Calculated properties

Calculations on a neutral Pd monovacancy (next to 5 Al, 6 Pd and 2 Si) in Pd4Al3Si (R3, rhombohedral) (pure-element reservoirs, 32-atom supercell) with PET-MAD-S 1.6 (machine-learned potential) yield a formation energy of 2.3 eV.

With DFT (PBE), we obtain for neutral antisite Zr on the Ba sublattice (site 1 of 2) in Ba3ZrSn2O9 (P4/mmm, tetragonal) (pure-element reservoirs, 30-atom supercell) (remark: doubtful: it includes the strain energy of another functional's geometry) a formation energy of 1.5 eV.

Calculations on neutral antisite Ni on the Al sublattice (next to 6 Al and 4 Ni) in Rh2Ni3Al10 (P4/mmm, tetragonal) (pure-element reservoirs, 30-atom supercell) with DFT (PBEsol) yield a formation energy of 0.5 eV.

Calculations on a neutral N monovacancy (next to 1 Al and 5 Sc) in ordered Sc0.75Al0.25N (I4/mmm, tetragonal) (pure-element reservoirs, 32-atom supercell) with DFT (PBE) yield a formation energy of 3.4 eV.